First-principles data

Crystal	Case	Theory	Remark	Net Rh growth per cycle (400 °C) [atoms/nm²]
thermally driven rhodium ALD on (111)-oriented Rh with (η5-C5H4Et)Rh(1,5-cod) in the first half-cycle and (CH₃)₃CNH₂ in the second	doses: 10 Pa for 2 s then 100 Pa for 10 s, with 5 s purges, cod: 1,5-cyclooctadiene	a mean-field microkinetic model on RPBE//rev-vdW-DF2 (worse than guessing on published processes)	this model missed its lab check; the model has no sink for the precursor's carbon, so any that stays limits growth; no growth of Rh, with solid C favoured; that may be false, as this functional puts deposition too far uphill	0.00